DFT results

At the HSE06 (relaxed in HSE06) level, substitutional F on the O site in amorphous In-Zn-O (In:Zn = 1:5) (at an O site originally bonded to Zn at 1.94 Å, In at 2.09 Å, In at 2.25 Å, Fermi level at the conduction band minimum, against ½F2 and ½O2) (remark: a learned potential made the glass; not checked against measurements; one site in one model; may include the glass's own relaxation) shows a formation energy (charge +1) of -1.46 eV.
At the DFT-HSE06 level, V_O in a-In-Ga-O (In:Ga = 3:1) (mean over 7 sites with 3 In + 1 Ga around the O site, Fermi level at the conduction band minimum, against ½O2) (remark: a learned potential made the glass; not checked against measurements; some of its traps are shallow in r2SCAN, and may ionise in a larger cell) shows a formation energy (charge 0) of 3.64 eV.
According to RPBE//rev-vdW-DF2, adsorbed CHCC(O)CHCCC on Ir(211) (remark: the same calculation in rev-vdW-DF2 missed its lab check) has a formation energy (against CH4(g), H2O(g) and H2(g)) of 10.65 eV.
According to DD-PBE0, the O-site Cl dopant in a-InGaZnO₄ (270 K/ps quench) (mean over sites, Fermi level at the conduction band minimum, against ½Cl2 and ½O2) (remark: a learned potential made the glass; not checked against measurements) has a formation energy (charge +1) of 2.51 eV.
At the HSE06 (relaxed in HSE06) level, amorphous indium zinc oxide (In:Zn = 1:3 in atomic ratio) with interstitial fluorine (at a site where it rests at charge -1 as a fluoride ion, with F bonded to In at 2.15 Å, Zn at 2.16 Å, Zn at 2.24 Å, Fermi level at the conduction band minimum, against ½F2) (remark: a learned potential made the glass; not checked against measurements; one site in one model) shows a formation energy (charge -1) of -2.84 eV.
At the optB88-vdW//rev-vdW-DF2 level, AlH(N,N'-dimethylacetamidinate) adsorbed on Ru(0001) (Me-amd: N,N'-dimethylacetamidinate) (remark: the same calculation in rev-vdW-DF2 missed its lab check) shows a formation energy (against Al(s), CH4(g), NH3(g) and H2(g)) of 0.80 eV.
According to DFT-r2SCAN, amorphous indium gallium zinc oxide (In:Ga:Zn = 1:4:1 in atomic ratio) with interstitial oxygen (at a site where it rests at charge 0 as a peroxide ion, with O bonded to Ga at 1.89 Å, In at 2.11 Å, and O bonded to Ga at 1.94 Å, Zn at 2.10 Å, Fermi level at the conduction band minimum, against ½O2) (remark: a learned potential made the glass; not checked against measurements, and a related check on crystals missed; a single hole may be bound too weakly; one site in one model) has a formation energy (charge -1) of -0.26 eV.
According to DFT-r2SCAN, a substitutional nitrogen impurity (N_O) in amorphous In-Ga-Zn-O of composition In:Ga:Zn = 2:2:1 (at an O site originally bonded to Ga at 1.79 Å, In at 2.10 Å, In at 2.12 Å, Fermi level at the conduction band minimum, against ½N2 and ½O2) (remark: a learned potential made the glass; not checked against measurements, and a related check on crystals missed; a single hole may be bound too weakly; one site in one model) has a formation energy (charge 0) of 4.53 eV.
At the DFT-HSE06 level, amorphous indium gallium oxide (In:Ga = 1:2 in atomic ratio) with interstitial fluorine (at a site where it rests at charge -1 as a fluoride ion, with F bonded to In at 2.11 Å, In at 2.13 Å, Fermi level at the conduction band minimum, against ½F2) (remark: a learned potential made the glass; not checked against measurements; one site in one model; includes a lasting rearrangement of the glass) shows a formation energy (charge -1) of -3.12 eV.
At the rev-vdW-DF2 level, adsorbed BHF on Rh(211) (remark: this method missed its lab check; some starts fell apart, so it may be short-lived) shows a formation energy (against BH3(g), HF(g) and H2(g)) of -2.44 eV.
At the DFT-HSE06 level, amorphous Ga₂O₃ with one O atom replaced by F (at an O site originally bonded to Ga at 1.84 Å, Ga at 1.84 Å, Ga at 1.91 Å, Fermi level at the conduction band minimum, against ½F2 and ½O2) (remark: a learned potential made the glass; not checked against measurements; one site in one model; may include the glass's own relaxation) shows a formation energy (charge +1) of 1.25 eV.
According to RPBE//rev-vdW-DF2, hydrogen adatom on hydrogen-precovered molybdenum (110) (11.4 × 10¹⁴ preadsorbed atoms/cm²) (1.75 nm² cell) (remark: the same calculation in rev-vdW-DF2 missed its lab check on clean surfaces) has a formation energy (against H2(g)) of -0.58 eV.
According to RPBE//rev-vdW-DF2, MoO(NH) adsorbed on Mo/N-terminated β-Mo2N(001) (remark: the same calculation in rev-vdW-DF2 missed its lab check) has a formation energy (against Mo(s), NH3(g), H2O(g) and H2(g)) of -0.64 eV.
According to HSE06 (relaxed in HSE06), amorphous indium gallium zinc oxide (In:Ga:Zn = 10:1:1 in atomic ratio) with interstitial oxygen (at a site where it rests at charge 0 as a peroxide ion, with O bonded to In at 2.18 Å, In at 2.26 Å, and O bonded to In at 2.16 Å, In at 2.22 Å, Fermi level at the conduction band minimum, against ½O2) (remark: a learned potential made the glass; not checked against measurements, and a related check on crystals missed; one site in one model) has a formation energy (charge 0) of 1.08 eV, a formation energy (charge -1) of 0.88 eV and a formation energy (charge -2) of 0.03 eV.
According to DFT-r2SCAN, hydrogen interstitial near the heterointerface of an amorphous HfO₂ film on amorphous SiO₂ (0.7 Å into the amorphous SiO2 from interface 2, bonded to 1 O at charge +1, bonded to 1 Hf at charge -1, Fermi level at the VBM of amorphous HfO2, against H2 molecules) (remark: one site in one model; the H stays a proton, with its electrons on the stack's own atoms; not checked against measurements) has a formation energy (charge 0) of 2.10 eV.
At the optB88-vdW//rev-vdW-DF2 level, SiCl₃/PtSi(011), Si-terminated, axes b < a < c (remark: the same calculation in rev-vdW-DF2 missed its lab check) shows a formation energy (against HCl(g), SiH4(g) and H2(g)) of -3.63 eV.